DFT results

Within PBEsol ΔSCF on r2SCAN+rVV10 geometries, an F atom (bonded to Xe, and to Al of the surface) of intact adsorbed XeF2 on amorphous Al2O3 with 7.2 F per nm² (coverage 0.90 per nm²) (remark: its lab check passed, but had no case like this; one small patch, and a learned potential made the glass; the surface is metastable, as it has a lower form; at best metastable, as a reacted form is lower; less sure, as electrons probably drifted into a level that the hole pulls down) is found to have a core-level F 1s binding energy (from the vacuum level of the adsorbate-free surface, calibrated to one measured line) of 692.68 eV.